formula, symmetry, method, volume [Å³ per atom]
Ba2LaSbO6, "R-3, rhombohedral", GGA-PBEsol, 15.9